Computed values

According to r²SCAN with the RPA's correction, a neutral N vacancy in MgTi4N5 [Immm] has a RPA-corrected nitrogen vacancy formation energy of 2.83 eV.

According to r²SCAN with the RPA's correction, a neutral N vacancy defect ($\mathrm{Vac_{N}}$) in SrMg$_2$N$_2$ [P$\bar{3}$m1] has a RPA-corrected nitrogen vacancy formation energy of 4.26 eV.

At the r²SCAN with the RPA's correction level, a neutral N vacancy defect ($\mathrm{Va_{N}}$) in TiV$_3$N$_4$ [Pm$\bar{3}$m] shows a RPA-corrected nitrogen vacancy formation energy of 1.79 eV.

According to r²SCAN with the RPA's correction, a neutral N vacancy in Sc3CdN [Pm-3m] has a RPA-corrected nitrogen vacancy formation energy of 4.66 eV.

According to r²SCAN with the RPA's correction, a neutral N vacancy defect ($\mathrm{Vac_{N}}$) in HfMoN [P4/nmm] has a RPA-corrected nitrogen vacancy formation energy of 3.44 eV.